First-principles data

AlIn$_4$P$_4$As (100) (I$\bar{4}$m2), 6.2 Å film
functional: optPBE-vdW
E$_{vac}$ − E$_{VBM}$: 5.22 eV

TiLi$_2$N$_2$ (11$\bar{2}$0) (P$\bar{3}$m1), 4.6 Å film
functional: DFT (LDA)
E$_{vac}$ − E$_{VBM}$: 4.01 eV

TbLiSe$_2$ (11$\bar{2}$0) (R$\bar{3}$m), 6.0 Å film
functional: DFT (r2SCAN)
E$_{vac}$ − E$_{VBM}$: 4.52 eV

V$_2$TiBaO$_8$ (110) (C2/m), 4.7 Å film
functional: hybrid DFT (HSE06)
E$_{vac}$ − E$_{VBM}$: 8.69 eV

CeH2P2O6 (P-3m1), isolated sheet, 2 layers
functional: rVV10
E$_{vac}$ − E$_{VBM}$: 6.72 eV

BiAsSe$_3$ (R3m), 2D form, 3 layers
functional: r²SCAN+rVV10
E$_{vac}$ − E$_{VBM}$: 5.69 eV

PbClI (P3m1), sheet, 4 layers
functional: rev-vdW-DF2
remark: doubtful
E$_{vac}$ − E$_{VBM}$: 6.16 eV

Sr2Sb2Te, (101) film, about 12 Å thick (on the ordered crystal's own axes), with Bi for the outermost Sb
functional: HSEsol+SOC
E$_{vac}$ − E$_{VBM}$: 2.70 eV

CsGaSe2 (C2/c), (100) surface, 10.5 Å film
functional: hybrid DFT (HSE06)
E$_{vac}$ − E$_{VBM}$: 5.37 eV

pyrite-type SiN$_2$ (001), 6.7 Å film
functional: DFT-PBEsol
E$_{vac}$ − E$_{VBM}$: 5.82 eV

β-cristobalite-type GeO$_2$ (110) (I$\bar{4}$2d), 5.4 Å film
functional: DFT-PBEsol
E$_{vac}$ − E$_{VBM}$: 7.99 eV

SnGeBi4Te8, sheet
functional: hybrid DFT (HSE06)
E$_{vac}$ − E$_{VBM}$: 5.20 eV